DFT results

PET-OMat-S (machine-learned potential) predicts that Cd1 Hg2 S4 Zn1 (space group Cm) (-1% uniaxial strain along [100]) has a strain-induced change in total energy of 0.554 meV/atom and a tension-positive uniaxial stress of -0.710 GPa.
OFR2 predicts that Mo1 N1 V1 (space group P31m) (on the lattice of TiMoN) has a density of states within about 0.2 eV of the Fermi energy of 0.838 states/eV per atom.
PET-OMat-S (machine-learned potential) predicts that Co1 Cu5 (space group P2/m) has a frequency of the highest optical mode at Γ in the computed cell of 263.2 cm^-1.
HSE06 predicts that GaAl3P3Sb (space group Pmm2) (on the lattice of GaAl3P3As) has a calculated Eg (direct) of 1.393 eV.